Computed values

Rb2MnFeS4 (space group C2) was studied in r²SCAN (remark: the magnetic order is undecided), where its maximum local moment m_max equals 3.33 μB, its saturation magnetic polarisation Js equals 0.00 T, its absolute DOS spin polarization at EF equals 0.0 % and its energetic preference for ferromagnetism over the lowest-lying alternative ordering equals -424 meV per magnetic atom.
CaCrF4 (space group P-1) was studied in r2SCAN+U, where its atomic volume equals 14.3 A^3/atom.
Within r²SCAN, La2Re4AlSi3C2 (space group P4mm) is found to have an atomic volume of 15.9 A^3/atom.
Within r²SCAN, Rb2HgSiS4 (space group I-42m) is found to have a mass density of 4.10 g cm⁻³ and an energy relative to competing phases of 49 meV/atom.
CsRbI2 (space group R-3m) was studied in r²SCAN, where its mass density equals 3.58 g cm⁻³, its energy relative to competing phases equals 5 meV/atom and its cohesive energy (E_coh) equals 2.73 eV atom⁻¹.
Within GGA-PBEsol, HfRhGe (space group P-62m) is found to have a ΔHf of -0.92 eV atom⁻¹.
Within r2SCAN+U, AgCr(SO4)2 (space group C2/m) is found to have an atomic volume of 12.5 A^3/atom.
Within r²SCAN, Sr4SiIBr3 (space group C2/m) is found to have an atomic volume of 37.6 A^3/atom.
Within HSE, AgCuO2 (space group C2/m) is found to have a calculated electronic band gap of 0.89 eV.
AgHg2AlS4 (space group I-42m) was studied in r2SCAN+rVV10, where its bulk modulus B equals 66 GPa.
ordered Ta0.5Nb0.5Ni2Ir (space group Amm2) was studied in r²SCAN, where its modulus of rigidity (G) equals 114 GPa and its tensile modulus equals 300 GPa.
Within r²SCAN, TiNi6Ge (space group P4/mmm) is found to have a ΔHf of -0.35 eV atom⁻¹.
Within r²SCAN, Li3MnRhO5 (space group C2/m) is found to have a ΔHf of -1.90 eV atom⁻¹.
Within r²SCAN, BHS (space group P3m1) is found to have a net magnetization of 0.00 μB per atom.
Within r²SCAN, LaPtCd (space group P-62m) is found to have an atomic volume of 23.8 A^3/atom.
Hf5TaSn2B (space group Amm2) was studied in r²SCAN, where its mass density equals 12.55 g cm⁻³, its energy relative to competing phases equals 30 meV/atom, its cohesive energy (E_coh) equals 6.26 eV atom⁻¹ and its DOS at EF equals 0.29 per eV per atom.
Within r²SCAN, KYb(CO3)2 (space group R-3) is found to have an atomic volume of 13.7 A^3/atom.
Within r²SCAN, K2EuSnI6 (space group C2) is found to have a net magnetization of 0.70 μB per atom.
Within r²SCAN, KCu6Sn2 (space group P4/mmm) is found to have a net magnetization of 0.00 μB per atom.
HgPtSe3 (space group C2/m) was studied in r2SCAN+rVV10 (remark: the crystal is unstable), where its −ΔE_rxn for O2 uptake equals 2.57 eV per molecule.
Within r²SCAN, Sc3SbTe3 (space group Amm2) is found to have a ΔHf of -1.32 eV atom⁻¹.
SrCuScSe3 (space group Cmcm) was studied in HSE, where its net magnetization equals 0.00 μB per atom.
Li5Cr3O8 (space group P4_32_12) was studied in r2SCAN+U, where its ΔHf equals -2.27 eV atom⁻¹.
Cr5Ga3 (space group I4/mcm) was studied in r²SCAN, where its mass density equals 6.68 g cm⁻³, its energy relative to competing phases equals 12 meV/atom, its cohesive energy (E_coh) equals 3.33 eV atom⁻¹ and its DOS at EF equals 0.49 per eV per atom.